First-principles data

1. Na3As-type sodium antimonide, +2% uniaxial strain parallel to [1-100]: DFT (PBEsol) mean transverse strain -0.404 %
2. In2PAs (P3m1), -1.5% uniaxial strain along [0001]: DFT (PBEsol) mean transverse strain 0.349 %